With r2SCAN, we obtain for InPd4Ge (Pnma) a root mean square Fermi velocity of 6.57 10⁵ m/s, a Drude plasma frequency for E ∥ a of 4.49 eV, a plasma frequency for light polarized along b of 5.49 eV and a Drude plasma frequency for E ∥ c of 4.80 eV. Calculations on Sn2Rh2Sc (P4/nmm) with r2SCAN yield a root mean square Fermi velocity of 4.34 10⁵ m/s, a Drude plasma frequency for E ∥ a of 4.09 eV, a plasma frequency for light polarized along b of 4.09 eV and a Drude plasma frequency for E ∥ c of 3.41 eV. With r2SCAN, we obtain for Tc2Si (Pnma) a root mean square Fermi velocity of 2.47 10⁵ m/s, a Drude plasma frequency for E ∥ a of 2.87 eV, a plasma frequency for light polarized along b of 4.24 eV and a Drude plasma frequency for E ∥ c of 2.46 eV. With r2SCAN, we obtain for ReBa3N4 (Pmn2_1) a root mean square Fermi velocity of 1.40 10⁵ m/s, a Drude plasma frequency for E ∥ a of 0.51 eV, a plasma frequency for light polarized along b of 0.39 eV and a Drude plasma frequency for E ∥ c of 0.46 eV. With r2SCAN, we obtain for CrCsN2 (Fd-3m) a root mean square Fermi velocity of 4.98 10⁵ m/s, a Drude plasma frequency for E ∥ a of 3.02 eV, a plasma frequency for light polarized along b of 3.02 eV and a Drude plasma frequency for E ∥ c of 3.02 eV. With r2SCAN, we obtain for ordered Hf0.5Ti0.5N (R-3m) a root mean square Fermi velocity of 7.12 10⁵ m/s, a Drude plasma frequency for E ∥ a of 7.31 eV, a plasma frequency for light polarized along b of 7.31 eV and a Drude plasma frequency for E ∥ c of 6.27 eV. With r2SCAN, we obtain for Co2Si3 (P6_3/mmc) a root mean square Fermi velocity of 5.94 10⁵ m/s, a Drude plasma frequency for E ∥ a of 5.84 eV, a plasma frequency for light polarized along b of 5.84 eV and a Drude plasma frequency for E ∥ c of 3.60 eV. With r2SCAN, we obtain for Nb3HfC4 (Pm-3m) a root mean square Fermi velocity of 7.85 10⁵ m/s, a Drude plasma frequency for E ∥ a of 6.62 eV, a plasma frequency for light polarized along b of 6.62 eV and a Drude plasma frequency for E ∥ c of 6.62 eV. With r2SCAN, we obtain for IrNi2 (Cmcm) a root mean square Fermi velocity of 2.98 10⁵ m/s, a Drude plasma frequency for E ∥ a of 5.76 eV, a plasma frequency for light polarized along b of 3.82 eV and a Drude plasma frequency for E ∥ c of 5.25 eV. With r2SCAN, we obtain for magnesium silver antimonide (F-43m) a root mean square Fermi velocity of 6.64 10⁵ m/s, a Drude plasma frequency for E ∥ a of 2.51 eV, a plasma frequency for light polarized along b of 2.51 eV and a Drude plasma frequency for E ∥ c of 2.51 eV. With r2SCAN, we obtain for AuPd4 (Immm) a root mean square Fermi velocity of 3.69 10⁵ m/s, a Drude plasma frequency for E ∥ a of 5.87 eV, a plasma frequency for light polarized along b of 5.29 eV and a Drude plasma frequency for E ∥ c of 5.16 eV. With r2SCAN, we obtain for P-AlTi3C a root mean square Fermi velocity of 3.27 10⁵ m/s, a Drude plasma frequency for E ∥ a of 3.14 eV, a plasma frequency for light polarized along b of 3.14 eV and a Drude plasma frequency for E ∥ c of 3.14 eV. With r2SCAN, we obtain for beta-LiAl (Fd-3m) a root mean square Fermi velocity of 4.96 10⁵ m/s, a Drude plasma frequency for E ∥ a of 2.64 eV, a plasma frequency for light polarized along b of 2.64 eV and a Drude plasma frequency for E ∥ c of 2.64 eV. With r2SCAN, we obtain for Sn3GaCa4 (Pmm2) a root mean square Fermi velocity of 5.14 10⁵ m/s, a Drude plasma frequency for E ∥ a of 1.96 eV, a plasma frequency for light polarized along b of 3.47 eV and a Drude plasma frequency for E ∥ c of 0.98 eV. With r2SCAN, we obtain for GaPdSc (Pnma) a root mean square Fermi velocity of 5.51 10⁵ m/s, a Drude plasma frequency for E ∥ a of 5.57 eV, a plasma frequency for light polarized along b of 4.40 eV and a Drude plasma frequency for E ∥ c of 3.56 eV. With r2SCAN, we obtain for Sn3TlLi6 (P2_1/m) a root mean square Fermi velocity of 6.14 10⁵ m/s, a Drude plasma frequency for E ∥ a of 3.32 eV, a plasma frequency for light polarized along b of 3.69 eV and a Drude plasma frequency for E ∥ c of 2.92 eV.